Simulation summary

r2SCAN+rVV10 gives SnCaS$_{2}$ in P2$_{1}$/m, No. 11 a single-layer electron affinity of 3.21 eV, a layer thickness d (between outermost atomic centres) of 8.43 Å, an interlayer distance in the bulk crystal of 11.37 Å and a shortest interlayer contact of 3.17 Å.
r2SCAN+U+rVV10 predicts that MnCdI$_{4}$ in C2/m, No. 12 has a single-layer electron affinity of 3.91 eV, a layer thickness d (between outermost atomic centres) of 3.41 Å, a relaxation strain of the exfoliated layer of 0.0 %, an interlayer distance in the bulk crystal of 6.87 Å and a shortest interlayer contact of 4.20 Å.
r2SCAN+rVV10 predicts that SiAsTe$_{3}$ in R$\bar{3}$, No. 148 has a single-layer electron affinity of 3.84 eV, a layer thickness d (between outermost atomic centres) of 3.72 Å, a relaxation strain of the exfoliated layer of -0.3 %, an interlayer distance in the bulk crystal of 7.08 Å and a shortest interlayer contact of 4.08 Å.
r2SCAN+rVV10 gives Cd$_{3}$PbCl$_{8}$ in R$\bar{3}$m, No. 166 a single-layer electron affinity of 3.67 eV, a layer thickness d (between outermost atomic centres) of 2.96 Å, a relaxation strain of the exfoliated layer of -0.6 %, an interlayer distance in the bulk crystal of 5.77 Å and a shortest interlayer contact of 3.57 Å.
r2SCAN+rVV10 predicts that LaI2Cl in Cmcm has a single-layer electron affinity of 3.60 eV, a layer thickness d (between outermost atomic centres) of 3.69 Å, an interlayer distance in the bulk crystal of 6.86 Å and a shortest interlayer contact of 3.95 Å.
r2SCAN+rVV10 predicts that CaBiF6 in C2/m has a single-layer electron affinity of 7.42 eV, a M$_{tot}$ (monolayer) of 1 μB per formula unit, a layer thickness d (between outermost atomic centres) of 2.70 Å, an interlayer distance in the bulk crystal of 4.10 Å and a shortest interlayer contact of 2.76 Å.
r2SCAN+rVV10 predicts that CuTlSe in P4/nmm, No. 129 has a single-layer electron affinity of 2.41 eV, a layer thickness d (between outermost atomic centres) of 5.96 Å, a relaxation strain of the exfoliated layer of -1.5 %, an interlayer distance in the bulk crystal of 8.34 Å and a shortest interlayer contact of 3.81 Å.
r2SCAN+rVV10 gives GeI2 in P-3m1 a single-layer electron affinity of 3.60 eV, a layer thickness d (between outermost atomic centres) of 3.50 Å, a relaxation strain of the exfoliated layer of 0.0 %, an interlayer distance in the bulk crystal of 6.90 Å and a shortest interlayer contact of 4.18 Å.
r2SCAN+rVV10 gives SnGeO3 in P21/c a single-layer electron affinity of 3.35 eV, a layer thickness d (between outermost atomic centres) of 5.69 Å, an interlayer distance in the bulk crystal of 6.66 Å and a shortest interlayer contact of 3.56 Å.
r2SCAN+rVV10 predicts that BiHoI$_{6}$ in C2, No. 5 (remark: 4f levels left out) has a single-layer electron affinity of 3.35 eV, a layer thickness d (between outermost atomic centres) of 3.53 Å, a relaxation strain of the exfoliated layer of 0.3 %, an interlayer distance in the bulk crystal of 6.97 Å and a shortest interlayer contact of 4.23 Å.
r2SCAN+rVV10 gives AuSe in C2/m a single-layer electron affinity of 4.61 eV, a layer thickness d (between outermost atomic centres) of 2.76 Å, an interlayer distance in the bulk crystal of 4.01 Å and a shortest interlayer contact of 3.42 Å.
r2SCAN+rVV10 gives SnTl$_{2}$TeO$_{6}$ in P$\bar{3}$1c, No. 163 a single-layer electron affinity of 2.57 eV, a layer thickness d (between outermost atomic centres) of 5.23 Å, a relaxation strain of the exfoliated layer of -0.4 %, an interlayer distance in the bulk crystal of 6.94 Å and a shortest interlayer contact of 3.53 Å.
r2SCAN+rVV10 predicts that BiYS$_{3}$ in P2$_{1}$/m, No. 11 has a single-layer electron affinity of 4.58 eV, a layer thickness d (between outermost atomic centres) of 6.30 Å, an interlayer distance in the bulk crystal of 9.07 Å and a shortest interlayer contact of 3.69 Å.
r2SCAN+rVV10 predicts that CrGaTe$_{3}$ in P2$_{1}$/m, No. 11 has a single-layer electron affinity of 4.73 eV, a layer thickness d (between outermost atomic centres) of 7.83 Å, an interlayer distance in the bulk crystal of 10.78 Å and a shortest interlayer contact of 4.02 Å.
r2SCAN+rVV10 predicts that PtTeBr2 in P-1 has a single-layer electron affinity of 5.40 eV, a layer thickness d (between outermost atomic centres) of 6.85 Å, an interlayer distance in the bulk crystal of 7.80 Å and a shortest interlayer contact of 3.57 Å.
r2SCAN+rVV10 gives SnO in P4/nmm, No. 129 a single-layer electron affinity of 2.44 eV, a layer thickness d (between outermost atomic centres) of 2.35 Å, a relaxation strain of the exfoliated layer of -1.1 %, an interlayer distance in the bulk crystal of 4.77 Å and a shortest interlayer contact of 3.65 Å.
r2SCAN+rVV10 predicts that TaS2BrCl in P-1 has a single-layer electron affinity of 3.76 eV, a layer thickness d (between outermost atomic centres) of 4.07 Å, a relaxation strain of the exfoliated layer of 0.0 %, an interlayer distance in the bulk crystal of 6.41 Å and a shortest interlayer contact of 3.51 Å.
r2SCAN+rVV10 gives SrAs$_{2}$O$_{4}$ in C2/m, No. 12 a single-layer electron affinity of 1.84 eV, a layer thickness d (between outermost atomic centres) of 5.61 Å, an interlayer distance in the bulk crystal of 8.91 Å and a shortest interlayer contact of 3.51 Å.
r2SCAN+rVV10 gives AuAgI$_{2}$Cl$_{2}$ in C2/c, No. 15 a single-layer electron affinity of 5.37 eV, a layer thickness d (between outermost atomic centres) of 3.54 Å, an interlayer distance in the bulk crystal of 6.03 Å and a shortest interlayer contact of 3.65 Å.
r2SCAN+U+rVV10 gives Ta2VF12 in P-1 a single-layer electron affinity of 3.85 eV, a M$_{tot}$ (monolayer) of 3 μB per formula unit, a layer thickness d (between outermost atomic centres) of 7.54 Å, an interlayer distance in the bulk crystal of 8.30 Å and a shortest interlayer contact of 2.78 Å.
r2SCAN+U+rVV10 gives Mn2GeI6 in P-31m a single-layer electron affinity of 2.99 eV, a M$_{tot}$ (monolayer) of 10 μB per formula unit, a layer thickness d (between outermost atomic centres) of 3.38 Å, a relaxation strain of the exfoliated layer of 0.0 %, an interlayer distance in the bulk crystal of 6.86 Å and a shortest interlayer contact of 4.18 Å.
r2SCAN+rVV10 gives CaSHCl in C2/m, No. 12 a single-layer electron affinity of 1.61 eV, a layer thickness d (between outermost atomic centres) of 5.32 Å, an interlayer distance in the bulk crystal of 6.02 Å and a shortest interlayer contact of 2.57 Å.
r2SCAN+rVV10 gives InGeSe$_{3}$ in P$\bar{3}$1m, No. 162 a single-layer electron affinity of 4.46 eV, a layer thickness d (between outermost atomic centres) of 3.55 Å, a relaxation strain of the exfoliated layer of 0.0 %, an interlayer distance in the bulk crystal of 6.79 Å and a shortest interlayer contact of 3.82 Å.
r2SCAN+rVV10 gives InAsS3 in Cmc21 a single-layer electron affinity of 4.72 eV, a layer thickness d (between outermost atomic centres) of 6.36 Å, an interlayer distance in the bulk crystal of 9.36 Å and a shortest interlayer contact of 3.63 Å.